| compound | symmetry | case | theory | remark | result |
|---|---|---|---|---|---|
| (001) facet of SnF4 | - | reaction Sn(tfac)2* + F* + Htfac(g) → Sn(tfac)3* + HF(g) (tfac = trifluoroacetylacetonate) at a top Sn atom (originally bonded to 6 F), in-plane supercell area: 1.65 nm2 | HSE06-D3(BJ)//r2SCAN+rVV10 | not checked against measurements; a state may be metastable; crowded by its periodic images | reaction energy of ligand uptake 0.61 eV |
| polar orthorhombic hafnium dioxide | Pca21 | N on the O site paired with N on the O site, charge +1, spin 1/2, on the O site with 3 Hf at a mean 2.10 Å and the O site with 3 Hf at a mean 2.10 Å, about C1 symmetry, nucleus: Hf with 6 O at 2.10 to 2.31 Å and 1 N at 2.17 Å, 3.04 Å from the atom with the most spin | PBEsol on HSE06 geometries | the electron may be partly the host's own | spin density integrated over the atom's Voronoi cell 0.037 electrons |
| osmium (Os) | P63/mmc | freestanding 1.08 nm (0001) film, 5-atomic-layer slab, ordered N adsorption on the top side at a coverage of 7.7 × 10¹⁴ atoms/cm², conduction along [1-100] at 300 K | r2SCAN | not checked against measurements | ballistic conductance per width G/W at -0.2 eV relative to the Fermi level 15.4 G₀/nm; ballistic conductance per width G/W at -0.1 eV relative to the Fermi level 16.3 G₀/nm; ballistic conductance per width G/W at +0.1 eV relative to the Fermi level 16.8 G₀/nm; ballistic conductance per width G/W at +0.2 eV relative to the Fermi level 16.4 G₀/nm |
| zircon (ZrSiO4) | - | F on the O site paired with N on the O site, charge -1, spin 1/2, about Cs symmetry, nucleus: Si with 4 O at 1.61 to 1.63 Å, 3.67 Å from the atom with the most spin, mean of 2 alike | HSE06 | this charge is never the stable one; the isotropic part lacks core polarization | weakest principal silicon-29 hyperfine coupling 0.03 MHz; ²⁹Si A-tensor principal component of second-largest magnitude 0.79 MHz; largest-magnitude principal component of A(²⁹Si) -1.40 MHz |
| hydroxylated α-Al2O3(0001) slab bearing 15.3 bridging OH per square nanometer of surface | - | band of the skeletal bend at CH bonded to two C (the 3rd highest in wavenumber of 4 such; one mode per cell) at the reacting site after the step O-H* + SiPh(OMe)3 → O-SiPh(OMe)2* + MeOH, slab model with a cell area of 1.4 nm² | r2SCAN+rVV10 | not checked against measurements; the product may have lower forms | surface-normal component of the infrared intensity per cell 1.5 km/mol |
| AlN(0001) with 0.75 ML OH and 0.25 ML H2O together capping every top Al atom | - | reacted HNMe2 (turned into C2H8N (with H from the slab, with no bond to the surface)), surface concentration Γ = 1.00 nm⁻² | r2SCAN on r2SCAN+rVV10 geometries | the slab has an unscreened polarization field; the surface is metastable, as it has a lower form; other products may be lower | ΔE_vac relative to the adsorbate-free surface -1.07 eV |
| amorphous In-Ga-Zn oxide (In:Ga:Zn = 1:3:6) | - | Ga atom (neighbours O at 1.80, 1.81, 1.85 and 1.86 Å; nearest metal Zn at 2.97 Å; 2.17 Å from the defect) at interstitial H (charge +1; as a hydroxyl; nearest metals Ga at 2.2 Å, Zn at 2.3 Å, Zn at 2.3 Å, Zn at 2.7 Å and Zn at 2.8 Å) | r2SCAN | such values missed their lab check; a learned potential made the glass; includes a lasting rearrangement of the glass | nuclear quadrupole coupling constant C_Q of ⁷¹Ga 9.8 MHz; asymmetry η_Q of the quadrupole coupling tensor 0.77 |
| the gas-phase dissociative ionization e⁻ + YCl2(NHtBu) → YCl(NHtBu) + Cl⁺ + 2 e⁻ | - | - | ωB97M-V//ωB97X-D3(BJ) | not checked against measurements | thermochemical threshold at 0 K 18.44 eV |